Relaxed structures from a DFT study of a free-standing 0.97 nm diameter [2-1-10] nanowire of VSi2 (P6222); 27 atoms per repeat

They can include metastable forms, forms that only their symmetry keeps from distorting, and reference structures, such as a clean host or a free molecule. Many lattices were held, and may come from another functional.

A wire (18 Si and 9 V atoms), relaxed in PBEsol:
27
Lattice="4.5326 0 0 0 20.3 0 0 -10.15 17.5803" pbc="T F F"
Si 1.157 2.245 5.198
Si 3.363 7.908 5.2
Si 1.134 4.517 5.538
Si 3.386 5.636 5.537
V 3.421 3.119 5.69
V 1.098 7.034 5.692
Si 3.439 1.833 7.667
V 1.089 3.072 7.728
Si 3.405 4.457 7.708
Si 1.114 5.694 7.709
V 3.43 7.078 7.729
Si 1.08 8.32 7.671
Si 1.908 0.492 8.768
Si 2.612 9.659 8.769
Si 4.519 3.848 9.794
V 2.259 5.074 9.773
Si 4.531 6.3 9.796
V 4.424 1.387 9.903
Si 2.16 2.51 9.924
Si 2.357 7.64 9.926
V 0.092 8.761 9.909
V 3.413 3.124 11.795
V 1.104 7.024 11.798
Si 1.158 4.502 11.967
Si 3.357 5.646 11.968
Si 1.149 2.085 12.088
Si 3.367 8.062 12.092

A wire (18 Si and 9 V atoms), relaxed in PBEsol:
27
Lattice="4.5326 0 0 0 20.3 0 0 -10.15 17.5803" pbc="T F F"
Si 1.17 2.243 5.2
Si 3.363 7.907 5.199
Si 1.141 4.516 5.534
Si 3.392 5.634 5.534
V 3.433 3.115 5.696
V 1.099 7.035 5.696
Si 3.443 1.831 7.682
V 1.095 3.074 7.726
Si 3.411 4.458 7.707
Si 1.122 5.692 7.707
V 3.438 7.076 7.725
Si 1.09 8.319 7.681
Si 1.873 0.502 8.735
Si 2.659 9.648 8.734
Si 4.526 3.85 9.792
V 2.266 5.075 9.773
Si 0.007 6.3 9.792
V 4.431 1.395 9.931
Si 2.162 2.507 9.924
Si 2.371 7.643 9.923
V 0.102 8.755 9.931
V 3.424 3.121 11.793
V 1.109 7.03 11.793
Si 1.166 4.504 11.966
Si 3.366 5.646 11.965
Si 1.163 2.089 12.098
Si 3.369 8.061 12.098

A wire (18 Si and 9 V atoms), relaxed in r2SCAN:
27
Lattice="4.5326 0 0 0 20.3 0 0 -10.15 17.5803" pbc="T F F"
Si 1.137 2.266 5.138
Si 3.395 7.884 5.137
Si 1.137 4.516 5.552
Si 3.395 5.634 5.552
V 3.407 3.126 5.669
V 1.125 7.024 5.668
Si 3.428 1.829 7.612
Si 1.106 8.32 7.612
V 1.083 3.052 7.734
Si 3.422 4.46 7.722
Si 1.111 5.69 7.721
V 3.45 7.099 7.733
Si 2.102 0.429 8.924
Si 2.431 9.72 8.923
V 4.454 1.351 9.767
Si 4.53 3.844 9.817
V 2.266 5.075 9.788
Si 0.003 6.305 9.816
V 0.079 8.799 9.767
Si 2.189 2.503 9.951
Si 2.344 7.647 9.951
V 3.398 3.143 11.829
V 1.134 7.008 11.829
Si 1.165 4.509 11.984
Si 3.368 5.642 11.984
Si 1.112 2.098 12.077
Si 3.42 8.052 12.077

A wire (18 Si and 9 V atoms, net moment 5.8 μB), relaxed in r2SCAN:
27
Lattice="4.5326 0 0 0 20.3 0 0 -10.15 17.5803" pbc="T F F"
Si 1.133 2.254 5.142
Si 3.4 7.896 5.142
V 3.399 3.12 5.644
Si 1.139 4.515 5.563
Si 3.393 5.635 5.563
V 1.133 7.03 5.644
Si 3.484 1.816 7.577
Si 1.049 8.334 7.577
V 1.132 3.072 7.737
Si 3.432 4.443 7.716
Si 1.101 5.707 7.716
V 3.401 7.077 7.737
Si 2.112 0.469 8.831
Si 2.42 9.681 8.831
V 4.479 1.304 9.836
Si 4.529 3.838 9.822
V 2.266 5.075 9.767
Si 0.003 6.313 9.822
V 0.054 8.846 9.836
Si 2.207 2.507 9.96
Si 2.326 7.643 9.959
V 3.401 3.158 11.886
V 1.132 6.992 11.885
Si 1.165 4.523 11.964
Si 3.368 5.627 11.964
Si 1.135 2.095 12.108
Si 3.398 8.055 12.107
